Calculated properties

yttrium-doped TiO2 anatase with interstitial lithium (1 Y in place of Ti and 1 Li_int in 16 formula units), lowest arrangement found, stress-free, space group P1, the ideal anatase cell's axes a ≤ b / PBEsol on r²SCAN+rVV10 geometries (remark: not checked against measurements) / mean Born effective charge of O along a -3.14 e / mean Born effective charge of O along b -3.12 e / mean Born effective charge of O along c -2.78 e / mean Born effective charge of Li along a 0.97 e / mean Born effective charge of Li along b 0.93 e / mean Born effective charge of Li along c 0.95 e
Hf-site co-substituted SrHfO3 perovskite (1 Mg + 1 W, 8-f.u. cell), lowest arrangement found, stress-free, space group P-1, pseudocubic axes a ≤ b ≤ c / PBEsol on r²SCAN+rVV10 geometries (remark: not checked against measurements) / mean Born effective charge of O along a -2.70 e / mean Born effective charge of O along b -2.71 e / mean Born effective charge of O along c -2.66 e
Ge-doped rock-salt MgO (1 Ge replacing Mg, 1 Mg vacancy, 16 formula units), lowest arrangement found, stress-free, space group I4/mmm, pseudocubic axes a ≤ b ≤ c / PBEsol on r²SCAN+rVV10 geometries (remark: not checked against measurements) / mean Born effective charge of O along a -1.96 e / mean Born effective charge of O along b -1.96 e / mean Born effective charge of O along c -1.93 e
perovskite CaTiO3 with 2 Ca replaced by Ba and 2 Ti by Zr in a supercell of 8 formula units, one quasi-random cell, stress-free, space group Cc, pseudocubic axes a ≤ b ≤ c / PBEsol on r²SCAN+rVV10 geometries (remark: not checked against measurements) / mean Born effective charge of O along a -2.93 e / mean Born effective charge of O along b -2.93 e / mean Born effective charge of O along c -2.71 e